Computed values

PbS in Fm-3m, fixed PbSe cell
functional: GW (G0W0 from LDA)
calculated smallest valence-to-conduction band gap at the same k-point: 1.164 eV
observed: unstrained PbS (rocksalt, Fm-3m): smallest direct gap = 0.41 eV (300 K)

Sb2SnTe4, nanosheet, +3% in-plane biaxial strain
functional: HSE06@PBE
calculated smallest valence-to-conduction band gap at the same k-point: 0.939 eV

CaO6SrZr2 in I-42m, -1% [001] uniaxial strain
functional: HSE06@PBE
calculated smallest valence-to-conduction band gap at the same k-point: 5.764 eV

AgCs2F6Sc in Fm-3m, fixed Cs2AgGaF6 cell
functional: DFT (PBEsol)
calculated smallest valence-to-conduction band gap at the same k-point: 3.826 eV